First-principles data

TASK gives interstitial H near the interface of SiO2 on the polar faces of 4H-SiC (model 3) (2.4 Å into the amorphous SiO2 from interface 2, the C face, (000-1), of 4H-SiC against SiO2, bonded to 1 O at charge +1, bonded to 1 O at charge -1) (remark: one site in one model; includes a wider rearrangement of the stack; its rebonding leaves an atom further out short of a bond; involves a charge that breaks a bond of the interface's own; the H stays a proton, with its electrons on the stack's own atoms; the same calculation in HSE06 missed its lab check) a transition level above valence band of 4H-SiC (0/-1) of 1.62 eV.